Calculations on kaliochalcite (KCu₂H₃O₂(SO₄)₂) with DFT-PBEsol yield a strongest hopping in the frontier d bands of 0.095 eV, a spread of the frontier d orbitals' levels of 0.00 eV, a width of the frontier d band of 0.55 eV and a dimensions in which the strong hoppings join the ions of 1.
With DFT-r2SCAN, we obtain for tetragonal RbSrNb₂O₆ (P4/mmm) a strongest hopping in the frontier d bands of 0.443 eV, a spread of the frontier d orbitals' levels of 0.09 eV, a width W of the frontier d bands of 3.76 eV and a dimensions in which the strong hoppings join the ions of 3.
Calculations on monoclinic TiCl₃ (titanium(III) chloride) (C2/m) with DFT-r2SCAN yield a strongest hopping in the frontier d bands of 0.262 eV, a spread of the frontier d orbitals' levels of 0.11 eV, a width W of the frontier d bands of 0.92 eV and a dimensions in which the strong hoppings join the ions of 2.
With DFT-r2SCAN, we obtain for TiBr3 (P-1) a strongest hopping in the frontier d bands of 0.172 eV, a spread of the frontier d orbitals' levels of 0.10 eV, a width W of the frontier d bands of 0.77 eV and a dimensions in which the strong hoppings join the ions of 2.
With DFT-r2SCAN, we obtain for monoclinic K₂AgF₄ (potassium tetrafluoroargentate(II)) (P2₁/c) a strongest hopping in the frontier d bands of 0.012 eV, a spread of the frontier d orbitals' levels of 0.00 eV, a width of the frontier d band of 0.13 eV and a dimensions in which the strong hoppings join the ions of 2.
With DFT-r2SCAN, we obtain for monoclinic MgTiSeCl₃ (P2₁/m) a strongest hopping in the frontier d bands of 0.635 eV, a spread of the frontier d orbitals' levels of 0.15 eV, a width W of the frontier d bands of 1.88 eV and a dimensions in which the strong hoppings join the ions of 1.